BaNb2V2O11 [R-3m] was studied in HSE06, where its calculated electronic band gap equals 3.49 eV.
NbAg3 [Pm-3m] was studied in PBE, where its V/N equals 18.3 A^3/atom.